{"compound": "orthorhombic SrCaSn", "space_group": "Pnma", "method": "DFT (r2SCAN)", "calculated E_gap [eV]": 0.60}
{"compound": "Er4ReHO3(C2O4)2(HPO3)3·8H2O", "space_group": "P1", "method": "hybrid DFT (HSE06)", "remark": "4f levels left out", "calculated E_gap [eV]": 2.40}
{"compound": "tetragonal Na2CdS2", "space_group": "P-4m2", "method": "hybrid DFT (HSE06)", "calculated E_gap [eV]": 2.40}
{"compound": "Dy-124 (Ba2DyCu4O8)", "method": "DFT (r2SCAN)", "remark": "4f levels left out", "calculated E_gap [eV]": 0.00}
{"compound": "orthorhombic LaRhZn", "space_group": "Pnma", "method": "DFT (r2SCAN)", "calculated E_gap [eV]": 0.00}
{"compound": "rhombohedral TlSn2As2", "space_group": "R-3m", "method": "r²SCAN+rVV10", "calculated E_gap [eV]": 0.00}
{"compound": "cubic aluminum trifluoride", "method": "hybrid DFT (HSE06)", "calculated E_gap [eV]": 10.17, "experiment": "AlF3 (R-3c): band gap = 11.0 eV (approximate value)"}
{"compound": "CuAcO2", "space_group": "R-3m", "method": "r²SCAN+rVV10", "calculated E_gap [eV]": 2.54}
{"compound": "monoclinic WSiAs", "space_group": "C2/m", "method": "r²SCAN+rVV10", "calculated E_gap [eV]": 0.00}
{"compound": "tetragonal BeGa2Se4", "space_group": "I-4", "method": "HSE06+D3", "calculated E_gap [eV]": 2.96}
{"compound": "cubic CaPd6Sb", "space_group": "Fm-3m", "method": "DFT (r2SCAN)", "calculated E_gap [eV]": 0.00}
{"compound": "monoclinic thallium(I) metaphosphate", "space_group": "P21/c", "method": "hybrid DFT (HSE06)", "calculated E_gap [eV]": 5.05}
{"compound": "orthorhombic Y2Ru5B4", "space_group": "Fmmm", "method": "DFT (r2SCAN)", "calculated E_gap [eV]": 0.00}
{"compound": "orthorhombic CaBiO2I", "space_group": "Cmcm", "method": "DD-r²SCANH with spin-orbit coupling", "calculated E_gap [eV]": 4.22}
{"compound": "orthorhombic KLuSnO4", "space_group": "Pmmn", "method": "hybrid DFT (HSE06)", "calculated E_gap [eV]": 4.00}
{"compound": "4H-carborundum", "space_group": "P63mc", "method": "hybrid DFT (HSE06)", "calculated E_gap [eV]": 3.14, "experiment": "band gap = 3.26 eV (4H, below 5 K)"}